Compound & Case & Functional & Remark & Result \\
\hline
bare ruthenium(0001) & reaction BuCHCH2 → C6H11* + H* (by C-H scission; BuCHCH2 = 1-hexene), 1.01 nm² cell & RPBE//r2SCAN+rVV10 & not checked against measurements & ΔE$_{r}$ for forming the adsorbed products from the non-interacting reactants -0.35 eV \\
CH$_{3}$F* → CH$_{3}$* + F* on the Si-terminated tetragonal MoSi$_{2}$(112) surface & - & RPBE//rev-vdW-DF2 & not checked against measurements & energy of reaction with all species adsorbed separately -2.93 eV \\
scission of surface-bound COH into surface-bound OH and a carbon adatom on the Al termination of Al$_{3}$Ti(110) & - & optB88-vdW//rev-vdW-DF2 & not checked against measurements & energy of reaction with all species adsorbed separately -1.37 eV \\
reaction TiH(N(CH3)2)2Cl* + H* → Ti(N(CH3)2)2Cl* + H2* on Al-terminated γ-TiAl(110) & - & optB88-vdW//rev-vdW-DF2 & this method puts whole depositions too far uphill & energy of reaction with all species adsorbed separately 0.97 eV \\
the reaction SiH2Br* → SiHBr* + H* on W(110) & - & rev-vdW-DF2 & not checked against measurements & energy of reaction with all species adsorbed separately -0.41 eV \\
CH$_{2}$CHCCH$_{2}$* + O* → CH$_{2}$CHCCH* + OH* step on the (211) surface of Ir & - & r2SCAN+rVV10//rev-vdW-DF2 & not checked against measurements & energy of reaction with all species adsorbed separately -0.34 eV \\
bond scission of adsorbed Rh(CH$_{2}$CHCH$_{2}$)(CO)$_{2}$ that gives Rh(CH$_{2}$CHCH)(CO)$_{2}$* and H* on rhodium (211) & - & RPBE//rev-vdW-DF2 & this method puts whole depositions too far uphill & energy of reaction with all species adsorbed separately -0.05 eV \\
adsorbate-free amorphous HfO$_{2}$ & reaction MoOCl4 → MoOCl3* + Cl*, 1.19 nm² cell & optB88-vdW//r2SCAN+rVV10 & not checked against measurements; one patch of a glass that a learned potential made; other bonds change too & ΔE$_{r}$ for forming the adsorbed products from the non-interacting reactants -3.21 eV \\